Simulation summary

According to DFT (LDA), CuRu (space group C2/m, #12) (in the unit cell of NiCu) has a density of states within about 0.2 eV of the Fermi level of 0.727 states/eV per atom and a mean Fermi velocity of 3.610 10⁵ m/s.
According to DFT (PBE), Co3RuSi4 (space group R3, #146) (+3% (0001) biaxial strain) has a density of states within about 0.2 eV of the Fermi level of 0.634 states/eV per atom, a spin polarisation near the Fermi level of -51.16 %, a largest spin moment on one atom of 0.278 μB and a mean in-plane stress, positive in tension of 9.651 GPa.